α-Al<sub>2</sub>O<sub>3</sub> (R-3c), (V<sub>O</sub> + V<sub>O</sub>) complex | HSE06 (remark: v_O–v_O(-4) may not be converged; the host may rearrange around v_O–v_O(-4); shallow levels aren't counted) | q<sub>min</sub> (most negative stable charge) -4 e
C-type Y<sub>2</sub>O<sub>3</sub>, (Ge<sub>Y</sub> + H<sub>i</sub>) complex | HSE06 (remark: some electrons of Ge_Y–H_i(-4) may be the host's own; shallow levels aren't counted) | q<sub>min</sub> (most negative stable charge) -4 e